compound	space group	case	method	result
Fe2Pd12ZnHg	#139	no spin	SOGGA11	density of states within about 0.4 eV of the Fermi level 1.532 states/eV per atom
Hf2MnPt9	#123	spins alternating (100) planes	PBEsol	density of states within about 0.4 eV of the Fermi level 0.570 states/eV per atom; largest spin moment on one atom 3.990 μB
Te	#15	-	SOGGA	density of states within about 0.4 eV of the Fermi level 0.288 states/eV per atom
Pd5Ag2Cu2Sn3	#44	-2.4% uniaxial strain along [001]	PBEsol	density of states within about 0.4 eV of the Fermi level 0.394 states/eV per atom; energy relative to the unstrained cell 1.169 meV/atom; uniaxial stress, positive in tension -0.965 GPa